Calculated properties

Formula & Symmetry & Theory & Plasma frequency [eV] & Rms Fermi velocity [×10⁵ m/s] & Resistivity times mean free path [×10⁻¹⁶ Ω m²] \\
\hline
Li2AuSb & F-43m & r2SCAN & 1.56 & 5.62 & 119 \\